Calculated properties

Formula, Symmetry, System, Method, Typical Pt–Pt nearest-neighbor distance [Å], Typical dNN(Pt→Rh) [Å], Typical Rh–Rh nearest-neighbor distance [Å]
Rh, Fm-3m, "randomly placed Pt atoms on Rh sites, 5.8 per 100 lattice sites", DFT (PBEsol), 3.43, 2.67, 2.65